First-principles data

Calculations on ordered Sc₂CuGa₀.₅Al₀.₅ (R-3m, No. 166) with r2SCAN meta-GGA yield an interband ε2 (0.5 eV) of 69, an interband ε2 (0.75 eV) of 24, an interband ε2 (1 eV) of 12, an interband ε2 (1.25 eV) of 14, an interband ε2 (1.5 eV) of 19 and an interband ε2 (2 eV) of 16.

Calculations on Ba₄Rh₃NbO₁₂ (R-3m, No. 166) with r2SCAN meta-GGA yield an interband ε2 (0.5 eV) of 2.9, an interband ε2 (0.75 eV) of 10, an interband ε2 (1 eV) of 8.8, an interband ε2 (1.25 eV) of 2.4, an interband ε2 (1.5 eV) of 0.99 and an interband ε2 (2 eV) of 0.38.

With r2SCAN+U, we obtain for CeBi2O4Te (P4/mmm) an interband ε2 (3 eV) of 11 and an interband ε2 (5 eV) of 9.0.

Calculations on ScMgB (P-3m1, No. 164) with r2SCAN meta-GGA yield an interband ε2 (0.5 eV) of 41, an interband ε2 (0.75 eV) of 62, an interband ε2 (1 eV) of 47, an interband ε2 (1.25 eV) of 37, an interband ε2 (1.5 eV) of 27 and an interband ε2 (2 eV) of 19.

With r2SCAN meta-GGA, we obtain for HfZrNi2Cu2Al2 (P-4m2) an interband ε2 (3 eV) of 15 and an interband ε2 (5 eV) of 12.

With r2SCAN meta-GGA, we obtain for Ti₄Ta₂WMo₂ (P-1, No. 2) an interband ε2 (3 eV) of 20 and an interband ε2 (5 eV) of 16.

Calculations on Ca₅Mg₆ (C2/m, No. 12) with r2SCAN meta-GGA yield an interband ε2 (0.5 eV) of 92, an interband ε2 (0.75 eV) of 52, an interband ε2 (1 eV) of 30, an interband ε2 (1.25 eV) of 20, an interband ε2 (1.5 eV) of 14 and an interband ε2 (2 eV) of 7.5.

Calculations on HfAgZn (P-6m2) with r2SCAN meta-GGA yield an interband ε2 (3 eV) of 11 and an interband ε2 (5 eV) of 8.0.